[transition-state theory on HSE06-D3(BJ)//r²SCAN+rVV10] amorphous SiO₂ with 4.1×10¹⁴ OH/cm², reaction Mo(cht)(CO)3 → Mo(cht)(CO)2* + CO (Mo(cht)(CO)3 = tricarbonyl(cycloheptatriene)molybdenum) at a full inhibitor layer of (dimethylamino)trimethylsilane (bound by SiMe3(NMe2) + H* → SiC3H9* + C2H7N; 2.8 per nm²), less one molecule per cell,, A = 1.45 nm², P = 10 Pa (remark: not checked against measurements; one patch of a glass that a learned potential made; the slab has a lower form; with estimated vibrations): decadic logarithm of the rate constant for release of the gaseous product from the surface in s⁻¹ at 250 °C = 13.0